Simulation summary

Q: What does r²SCAN+SOC give for HgS3SeZn3 in Amm2, No. 38?
A: The mh* (harmonic average over directions) is 0.313 m_e.